First-principles data

crystal  symmetry  functional  result  measured
Si3As2O9  I-43m, No. 217  r2SCAN+rVV10  net magnetization 0.00 μB/atom  -
AgCdN3O6  R3, No. 146  r2SCAN  atomic volume 15.1 Å^3/atom  -
rutile TaO2  P42/mnm  r2SCAN, from the optical spectrum  plasma frequency of the Drude term 4.97 eV  -
irarsite (IrAsS)  P2_13, No. 198  r2SCAN+rVV10  density ρ 10.22 g cm⁻³; decomposition energy (negative if stable) 6 meV per atom; cohesive energy of the solid 5.29 eV/atom  IrAsS (pyrite-type derivative): density = 10.23 g/cm³ (298 K, X-ray density)